Calculated properties

InSbO₄ [No. 14] by DFT-PBE → E_form -1.45 eV per atom
Lu₂ReO₅ (lutetium rhenium oxide) [No. 12] by DFT (r2SCAN) → E_form -3.04 eV per atom
Na₂PrMn₂As₃ (sodium praseodymium manganese arsenide) [No. 139] by DFT (r2SCAN) → E_form -0.86 eV per atom
NpB₂O₆ [No. 5] by r2SCAN+rVV10 → E_form -2.76 eV per atom